amorphous Zr50Si31Ti19 / DFT-r2SCAN (remark: a learned potential made the glass) / density: 5.52 g/cm³
amorphous Fe41Co28B19P12 / DFT-r2SCAN (remark: a learned potential made the glass) / density: 7.310 g/cm³ / formation energy: -0.093 eV/atom
a-ZTO (Zn:Sn = 65:35) / r2SCAN+rVV10 (remark: a learned potential made the glass) / density: 6.083 g/cm³ / Young's modulus: 107.299 GPa / mean coordination of the cations: 4.848 / mean bond length: 2.022 Å / formation energy: -1.648 eV/atom
a-Si28.2Al8.1La2.3O39.9N21.5 / a learned potential / density: 2.989 g/cm³ / number density: 79.195 atoms/nm³ / mean coordination of the cations: 4.235